Computed values

## ordered Mg0.4Zn0.6Se0.8Te0.2 in No. 44
PET-MAD-S 1.6+D3(BJ) (machine-learned potential) results
formation energy per atom: -1.01 eV atom⁻¹

## TiNiGe in P-62m
PBEsol results
formation energy per atom: -0.72 eV atom⁻¹

## NaMnO2 (sodium manganese dioxide) in No. 13
PBEsol results
formation energy per atom: -1.75 eV atom⁻¹

## PbSi7C2Ge6 in Imm2
PBEsol results
formation energy per atom: 0.37 eV atom⁻¹

## PbGe5 in No. 186
PBEsol results
formation energy per atom: 0.16 eV atom⁻¹

## SrCuGe3 in No. 107
LDA results
formation energy per atom: -0.40 eV atom⁻¹

## ordered In0.2Ga0.6Al0.2As in No. 44
r2SCAN results
formation energy per atom: -0.46 eV atom⁻¹

## Ti2V2CN3 in Pm
r2SCAN+rVV10 results
remark: doubtful: it includes the strain energy of another functional's geometry
formation energy per atom: -1.47 eV atom⁻¹

## ordered Al0.25In0.75N in No. 215
LDA results
remark: doubtful: it includes the strain energy of another functional's geometry
formation energy per atom: -0.51 eV atom⁻¹

## Sr2GeN2F2 in No. 164
PET-MAD-S 1.6 (machine-learned potential) results
formation energy per atom: -2.01 eV atom⁻¹

## ordered Cd0.5Zn0.5PbBi2 in No. 82
r2SCAN results
formation energy per atom: 0.09 eV atom⁻¹

## ScHfIr2 in No. 139
RPA@r2SCAN results
formation energy per atom: -1.03 eV atom⁻¹

## AgAuSn4Bi6 in P1
N12 results
remark: doubtful: it includes the strain energy of another functional's geometry
formation energy per atom: 0.14 eV atom⁻¹

## full-Heusler Sr2AuBi
SOGGA results
formation energy per atom: -0.79 eV atom⁻¹

## Zn2CdC3N6 in No. 12
MS-B86bl results
formation energy per atom: 0.18 eV atom⁻¹

## Ga3AlSb3N in No. 25
r2SCAN results
formation energy per atom: -0.14 eV atom⁻¹

## Rb3PTe4 in No. 217
HSE06 results
remark: doubtful: it includes the strain energy of another functional's geometry
formation energy per atom: -0.70 eV atom⁻¹

## TiRu2RhAl2 in No. 99
SOGGA results
formation energy per atom: -0.81 eV atom⁻¹

## MgAuAs in P63mc
PET-OMAD-S (machine-learned potential) results
formation energy per atom: -0.34 eV atom⁻¹

## Cs2MgSnTe4 in I-42m
LDA results
remark: doubtful: it includes the strain energy of another functional's geometry
formation energy per atom: -0.75 eV atom⁻¹

## CuHg2GaTe4 in Cm
PBEsol results
formation energy per atom: -0.15 eV atom⁻¹

## ordered BaZr0.5Ti0.5O3 in No. 225
r2SCAN results
formation energy per atom: -3.51 eV atom⁻¹

## Ir2CuAgAl4 in No. 21
HSE06 results
formation energy per atom: -0.72 eV atom⁻¹

## Ga2SbBi in I-42d
r2SCAN+rVV10 results
formation energy per atom: -0.10 eV atom⁻¹

## CaMgAl in No. 74
AM05 results
formation energy per atom: -0.19 eV atom⁻¹

## Y2ScCu3O6 in No. 12
WC results
remark: doubtful: it includes the strain energy of another functional's geometry
formation energy per atom: -2.41 eV atom⁻¹

## L12 NbCo3 in No. 221
MACE-MPA-0 (machine-learned potential) results
formation energy per atom: -0.15 eV atom⁻¹
lab value: NbCo3 (phase not stated): formation enthalpy -14.1 kcal/mol (298 K)

## Sr2ZnO2ClBr in I4mm
PBEsol+D3 results
formation energy per atom: -2.54 eV atom⁻¹

## HfNi2Si2 in I4/mmm
RPA@r2SCAN results
formation energy per atom: -0.66 eV atom⁻¹

## ordered Hg0.25Zn0.5Cd0.25Te in No. 6
PBEsol results
formation energy per atom: -0.32 eV atom⁻¹

## ordered Ta0.5Nb0.5N in No. 36
MS0 results
formation energy per atom: -1.16 eV atom⁻¹

## MgPtIn in No. 216
HSE06 results
formation energy per atom: -0.69 eV atom⁻¹